r2SCAN+U gives AgVP<sub>2</sub>O<sub>7</sub> [P2<sub>1</sub>/c] a net magnetic moment of 0.18 μB/atom.

DFT-r2SCAN predicts that Nb<sub>2</sub>Fe<sub>3</sub>Ni [R-3m] has a net magnetic moment of 0.00 μB/atom.

r2SCAN+rVV10 predicts that Rb<sub>4</sub>Pa<sub>3</sub>NpS<sub>12</sub> [Im-3m] has a net magnetic moment of 0.05 μB/atom.

DFT-r2SCAN gives Np<sub>2</sub>Pd<sub>2</sub>In [P4/mbm] a net magnetic moment of 0.00 μB/atom.

DFT-r2SCAN gives AgCdF6 [P-1] a net magnetic moment of 0.00 μB/atom.

DFT-r2SCAN predicts that Y<sub>4</sub>MgAu [F-43m] has a net magnetic moment of 0.06 μB/atom.

DFT-r2SCAN gives HfNb<sub>3</sub>Ru<sub>4</sub> [Pmmm] a net magnetic moment of 0.17 μB/atom.

r2SCAN+rVV10 predicts that RbAg<sub>2</sub>TcCl<sub>8</sub> [P-1] has a net magnetic moment of 0.00 μB/atom.

DFT-r2SCAN gives Na<sub>3</sub>GaNp<sub>3</sub>S<sub>8</sub> [R-3m] a net magnetic moment of 0.73 μB/atom.

r2SCAN+rVV10 gives Ta<sub>3</sub>MoSe<sub>2</sub>S<sub>6</sub> [Imm2] a net magnetic moment of 0.00 μB/atom.

DFT-r2SCAN predicts that Zr<sub>3</sub>Pd<sub>2</sub>Zn [P4mm] has a net magnetic moment of 0.10 μB/atom.

DFT-r2SCAN gives BiCuF<sub>5</sub> [C2/c] a net magnetic moment of 0.00 μB/atom.

r2SCAN+rVV10 predicts that NaLiPaBr<sub>6</sub> [P-31c] has a net magnetic moment of 0.11 μB/atom.

DFT-r2SCAN predicts that Mn2Pd9Bi [P4/mmm] has a net magnetic moment of 0.82 μB/atom.

DFT-r2SCAN gives Sr7Os4O19 [C2/m] a net magnetic moment of 0.00 μB/atom.

DFT-r2SCAN gives Zr<sub>10</sub>Al<sub>6</sub>O [P-31m] a net magnetic moment of 0.00 μB/atom.

DFT-r2SCAN predicts that AgCuPdO<sub>4</sub> [Imma] has a net magnetic moment of 0.01 μB/atom.

DFT-r2SCAN predicts that Co<sub>2</sub>Al<sub>3</sub> [I4/mmm] has a net magnetic moment of 0.00 μB/atom.

DFT-r2SCAN predicts that Y<sub>3</sub>BeCrS<sub>7</sub> [P6<sub>3</sub>] has a net magnetic moment of 0.00 μB/atom.

r2SCAN+U+rVV10 gives MnGaBrCl4 [C2/m] a net magnetic moment of 0.00 μB/atom.

r2SCAN+U predicts that MgNiSnO(PO<sub>4</sub>)<sub>2</sub> [Pnma] has a net magnetic moment of 0.14 μB/atom.

DFT-r2SCAN predicts that Mn4C [Pm-3m] has a net magnetic moment of 1.10 μB/atom.

DFT-r2SCAN predicts that La3AuGe2 [Pnma] has a net magnetic moment of 0.30 μB/atom.

DFT-r2SCAN predicts that CeFe2GeN [Cmcm] has a net magnetic moment of 0.17 μB/atom.